First-principles data

| Crystal | Space group | Case | Theory | Remark | Ionisation energy I at the semilocal level [eV] | Electron affinity (semilocal DFT) [eV] |
|---|---|---|---|---|---|---|
| (1 1 -1) ScSbO₄ surface | P2₁/c, monoclinic | atoms: as cut | r2SCAN+rVV10 | - | 8.12 | 5.10 |
| In(SeO₄)(OH) | Pnma, orthorhombic | (0 1 0) facet | r²SCAN | about 1.1 eV more on a face of like energy; the crystal distorts in a learned potential | 8.55 | 5.42 |
| (1 1 2) LaSc(BO₃)₂ surface | P-1, triclinic | against: SiC | r²SCAN | about 1.1 eV more on a face of like energy | 6.96 | 1.73 |
| (10-14) Si₅O(AsO₄)₆ surface | R-3, rhombohedral | against: CdTe | r2SCAN+rVV10 | - | 10.00 | 5.44 |
| Th₂Pt₂PbSn intermetallic | P-4m2, tetragonal | (1 1 0) facet | r2SCAN+rVV10 | - | 4.25 | 3.74 |
| (1 1 0) Tl₃In(SO₄)₄F₄ surface | P-1, triclinic | atoms: as cut | r2SCAN+rVV10 | - | 10.22 | 7.49 |
| indium niobium molybdenum oxide InNbMoO₇ | P2₁/m, monoclinic | (0 0 1) facet | r2SCAN+rVV10 | - | 8.51 | 6.89 |
| SnGe2S3 | Pnma | (100) surface, against: TiO2 | r2SCAN+rVV10 | - | 4.64 | 3.69 |
| Sc₂Ge₂O₇ (scandium pyrogermanate) | Fd-3m, cubic | (1 1 0) facet, against: GaAs | r²SCAN | - | 7.20 | 2.94 |
| TlTaWMoSe6 | P-6 | (0001) surface | r2SCAN+rVV10 | - | 3.76 | 2.84 |
| sodium lutetium silver oxide NaLu₂AgO₄ | P-3m1, trigonal | (0001) facet, against: InP | r2SCAN+rVV10 | about 2.9 eV more on a face of like energy | 2.12 | -0.91 |
| radium tin oxide RaSn₂O₅ | C2/c, monoclinic | (1 0 0) facet | r²SCAN | - | 3.57 | 1.53 |
| tungsten molybdenum oxide W₃Mo₂O₁₅ | Pnma, orthorhombic | (1 0 0) facet | r2SCAN+rVV10 | - | 8.04 | 6.17 |
| barium strontium oxide BaSr₄O₅ | R3m, rhombohedral | (01-111) facet | r²SCAN | about 0.3 eV less on a face of like energy | 3.71 | 0.22 |
| zinc molybdenum oxide ZnMo₂O₄ | C2/c, monoclinic | (1 0 0) facet, against: water | r2SCAN+U | - | 4.66 | 2.80 |
| magnesium beryllium scandium oxide MgBeSc₂O₅ | Pbam, orthorhombic | (2 0 1) facet | r²SCAN | - | 6.23 | 1.59 |
| sodium magnesium aluminum telluride NaMg₂AlTe₄ | I-42m, tetragonal | (1 0 1) facet, against: water | r2SCAN+rVV10 | about 0.3 eV more on a face of like energy | 5.77 | 2.91 |
| (0 0 1) Cs₂Cu₂TiSnO₆ surface | P2₁/m, monoclinic | - | r2SCAN+rVV10 | - | 3.02 | 1.56 |
| (0 0 1) NaLiAc₂O₂Te₂ surface | P4/nmm, tetragonal | - | r2SCAN+rVV10 | - | 3.59 | 0.77 |
| CaYAlO₄ (CALYO) | I4mm, tetragonal | (1 0 0) facet | r²SCAN | about 0.7 eV more on a face of like energy | 5.04 | 0.95 |
| lithium strontium oxide Li₂SrO₂ | P-3m1, trigonal | (01-11) facet | r²SCAN | - | 4.01 | -0.83 |
| Na3LiP2O7 | C2221 | (001) surface | r2SCAN+rVV10 | - | 6.31 | 0.45 |
| ilmenite-type LiAsO3 | R-3 | (0001) surface, atoms: as cut, against: InP | r2SCAN+rVV10 | - | 5.40 | 0.80 |
| GeNF | P-3m1 | (0001) surface | r2SCAN+rVV10 | - | 10.80 | 10.08 |